DFT results

| Formula | Method | Remark | Result |
|---|---|---|---|
| substitutional Zn on the S site in freestanding 2H-WS2 monolayer | dielectric-dependent range-separated hybrid r2SCAN | - | most stable charge with Fermi level in mid gap 0.00 e; highest stable charge 1 e; lowest stable charge -1 e |
| tin adatom on a single layer of InSe in vacuum, with no substrate | dielectric-dependent range-separated hybrid r2SCAN | a further charge may be stable | most stable charge with Fermi level in mid gap 1 e; highest stable charge 2 e; lowest stable charge -1 e |
| F_S in free-standing monolayer 2H-MoS2 under 4% biaxial tensile strain | dielectric-dependent range-separated hybrid r2SCAN | - | most stable charge with Fermi level in mid gap 0.00 e; highest stable charge 1 e; lowest stable charge 0.00 e |
| P on Se's site in free-standing monolayer WSe2 (2H) under 2% biaxial tension | DFT-HSE06 | - | most stable charge with Fermi level in mid gap -1 e; highest stable charge 0.00 e; lowest stable charge -1 e |
| freestanding monolayer h-BN with Hf substituted at the N site | r2SCAN+rVV10 | - | most stable charge with Fermi level in mid gap 0.00 e |